Simulation summary

| Crystal | Symmetry | Functional | Remark | Net moment [μB/atom] |
|---|---|---|---|---|
| Ba₂GeTe₂S₂ | P2₁/m, #11 | r2SCAN+rVV10 | - | 0.00 |
| cesium tetratitanate (Cs₂Ti₄O₉) | C2/m, #12 | r2SCAN+rVV10 | - | 0.00 |
| NiRhB | Pnma, #62 | r²SCAN | - | 0.00 |
| PrNdSb₂ | R3̄m, #166 | rev-vdW-DF2 | 4f moments left out | 0.00 |
| ScHfNb₂C₄ | R3̄m, #166 | r²SCAN | - | 0.00 |
| Mg₂VSbO₆ | R3, #146 | r2SCAN+U | - | 0.00 |
| Nb₂S | C2/m, #12 | r²SCAN | - | 0.00 |
| In3GaO6 | Ia-3 | HSE | - | 0.00 |